DFT results

Q: What does DFT-PBE give for rhombohedral CdPb3Se2S2 [R-3m, #166] (4/4 superlattice)?
A: The directionally averaged hole effective mass (harmonic mean) is 0.279 m₀.

Task: estimate the PBE+D4 result for a 2D sheet of bismuth selenide Bi2Se3 (bilayer, one layer rotated by 180°, Se directly above Bi).
Answer: bilayer binding energy 0.382 J/m^2

Q: What does WC give for rock-salt ZrN?
A: The density of electronic states g(E) within roughly 0.4 eV on either side of the Fermi level is 0.314 states/eV per atom.

Q: What does PET-MAD-S 1.6+D3(BJ) (machine-learned potential) give for orthorhombic scandium indium aluminum nitride ScInAlN3 [Imm2, #44]?
A: The average volume per atom is 10.6 Å³/atom.

Task: estimate the PBE+D3(BJ) result for a sheet of PtSeTe (two layers, turned 180°, Te over Se).
Answer: unit-cell edge length a 3.846 angstrom, average nearest-neighbor distance ⟨d_NN⟩ 2.596 angstrom, separation of the outermost nuclei along the surface normal 9.162 angstrom and distance between the centres of the two layers 6.431 angstrom

Task: estimate the SCAN result for chalcopyrite CdGeAs2 [I-42d, #122].
Answer: average volume per atom 25.2 Å³/atom

Q: What does DFT-HSE06 give for a 2D sheet of BiSbSe3 (2L, parallel orientation, Se eclipsing Se) (remark: doubtful)?
A: The EA is 4.94 eV.

Q: What does DFT-PBE give for PtSTe [P3m1] (remark: doubtful: it includes the strain energy of another functional's geometry)?
A: The formation energy is -0.27 eV atom⁻¹.

Q: What does DFT-r2SCAN give for a 2D sheet of indium sulfide InS (remark: doubtful: it includes the strain energy of another functional's geometry)?
A: The formation energy is -0.70 eV atom⁻¹.

Q: What does PBE+D3(BJ) give for a 2D sheet of GaInSSe?
A: The formation energy is -0.52 eV atom⁻¹.

Q: What does PBEsol0 give for CuAu-ordered Al0.5Ga0.5N (1/1 superlattice)?
A: The computed band gap is 4.79 eV.

Task: estimate the DFT-PBEsol result for tetragonal ordered PbGe0.5Si0.5 [P-4m2, #115].
Answer: average volume per atom 30.4 Å³/atom

Task: estimate the LDA (VWN) result for TiZrSi [Cmcm].
Answer: density of electronic states g(E) within roughly 0.4 eV on either side of the Fermi level 1.111 states/eV per atom

Task: estimate the SevenNet-0+D3(BJ) (machine-learned potential) result for monoclinic magnesium cadmium mercury telluride MgCdHg2Te4 [Pm, #6] (1/1 superlattice).
Answer: average volume per atom 34.6 Å³/atom

Task: estimate the HSE06@PBE result for MoWS2Te2 [P3m1] (2 + 2 superlattice).
Answer: computed band gap 0.77 eV

Task: estimate the GLLB-SC result for tetragonal ordered Al0.5Ga0.5P [P-4m2, #115] (3/3 superlattice).
Answer: directionally averaged hole effective mass (harmonic mean) 0.325 m₀